Calculated properties

Task: estimate the DFT-r2SCAN result for LiHf₈Ti₁₆C₁₆S₁₂ [#160].
Answer: calculated band gap 0.00 eV

Q: What does DFT-r2SCAN give for BiAlWO₆ [#14]?
A: The calculated band gap is 2.94 eV.